Simulation summary

r2SCAN+rVV10 predicts that the reaction O-Fe(C5H5)* + H2S → O-Fe(SH)* + CpH (co-reactant's ligand exchange; following O-H* + FeCp2 → O-Fe(C5H5)* + CpH; the grafted Fe is bonded to one O and one OH of the surface) on OH-terminated α-cristobalite SiO₂(101), 4.9 single SiOH/nm² (periodic surface cell, 1.63 nm²) has a Bader charge of the reacting Fe atom at the transition state of 1.29 e, a Bader charge of the reacting S atom at the transition state of -0.38 e and a Bader charge of the reacting H atom at the transition state of 0.24 e.